First-principles data

Q: What does PET-MAD-S 1.6 (machine-learned potential) give for SnGe4Si (P3m1)?
A: The single-crystal elastic constant C44 is 30.59 GPa, the Poisson's ratio (Hill) is 0.266, the Vickers hardness HV from an empirical formula is 5.104 GPa, the aggregate compressional wave velocity VP is 4.624 km s⁻¹, the polycrystalline transverse sound velocity is 2.610 km s⁻¹ and the Debye temperature from elastic wave velocities is 298.0 K.

Task: estimate the PET-MAD-S 1.6+D3(BJ) (machine-learned potential) result for InGaSb2 (P3m1).
Answer: single-crystal elastic constant C44 20.24 GPa, Poisson's ratio (Hill) 0.273, Vickers hardness HV from an empirical formula 3.725 GPa, aggregate compressional wave velocity VP 3.740 km s⁻¹, polycrystalline transverse sound velocity 2.089 km s⁻¹ and Debye temperature from elastic wave velocities 219.4 K

Q: What does PET-OMAD-S (machine-learned potential) give for NaLiCa6N2 (P-6m2)?
A: The single-crystal elastic constant C44 is 0.86 GPa and the frequency of the highest optical mode at Γ in the computed cell is 533.3 1/cm.

Q: What does MACE-MPA-0 (machine-learned potential) give for ReMo2O9 (P-3m1)?
A: The single-crystal elastic constant C44 is 167.4 GPa, the frequency of the highest optical mode at Γ in the computed cell is 897.2 1/cm, the Poisson's ratio (Hill) is 0.273, the aggregate compressional wave velocity VP is 8.022 km s⁻¹, the polycrystalline transverse sound velocity is 4.481 km s⁻¹ and the Debye temperature from elastic wave velocities is 615.4 K.

Q: What does rigid-ion Morse (force field) give for ScAlO3 (scandium aluminate) (R3c)?
A: The single-crystal elastic constant C44 is 95.62 GPa, the Poisson's ratio (Hill) is 0.285, the aggregate compressional wave velocity VP is 9.434 km s⁻¹, the polycrystalline transverse sound velocity is 5.174 km s⁻¹ and the Debye temperature from elastic wave velocities is 796.0 K.
Experimentally, ScAlO3 (perovskite, Pnma) has a longitudinal speed of sound of 10.08 km/s (isotropic aggregate) and a transverse speed of sound of 5.72 km/s (isotropic aggregate).

Q: What does PBEsol give for In4AsP2Sb (I-42m) (remark: doubtful)?
A: The single-crystal elastic constant C44 is 34.63 GPa, the Poisson's ratio (Hill) is 0.302, the Vickers hardness HV from an empirical formula is 3.891 GPa, the aggregate compressional wave velocity VP is 4.148 km s⁻¹, the polycrystalline transverse sound velocity is 2.210 km s⁻¹ and the Debye temperature from elastic wave velocities is 241.4 K.

Q: What does PET-OMat-S (machine-learned potential) give for Al2B2P3N (P3m1)?
A: The single-crystal elastic constant C44 is 63.77 GPa and the frequency of the highest optical mode at Γ in the computed cell is 846.6 1/cm.

Task: estimate the PET-MAD-S 1.6 (machine-learned potential) result for NbSiC2 (P63mc).
Answer: single-crystal elastic constant C44 61.49 GPa

Q: What does MACE-MPA-0 (machine-learned potential) give for Pd6Ge2Si (P-62m)?
A: The single-crystal elastic constant C44 is 73.78 GPa.

Task: estimate the LDA result for Cd2HgSeTe2 (P3m1) (remark: doubtful).
Answer: single-crystal elastic constant C44 12.83 GPa, Poisson's ratio (Hill) 0.368, aggregate compressional wave velocity VP 3.171 km s⁻¹, polycrystalline transverse sound velocity 1.449 km s⁻¹ and Debye temperature from elastic wave velocities 153.7 K

Task: estimate the Stillinger-Weber (force field) result for Cd2Zn2S3Te (P3m1).
Answer: single-crystal elastic constant C44 28.81 GPa, Poisson's ratio (Hill) 0.314, aggregate compressional wave velocity VP 5.073 km s⁻¹, polycrystalline transverse sound velocity 2.640 km s⁻¹ and Debye temperature from elastic wave velocities 304.0 K

Q: What does PBE give for Al2NP (R3m)?
A: The single-crystal elastic constant C44 is 53.17 GPa, the Poisson's ratio (Hill) is 0.294, the Vickers hardness HV from an empirical formula is 7.898 GPa, the aggregate compressional wave velocity VP is 8.183 km s⁻¹, the polycrystalline transverse sound velocity is 4.421 km s⁻¹ and the Debye temperature from elastic wave velocities is 591.1 K.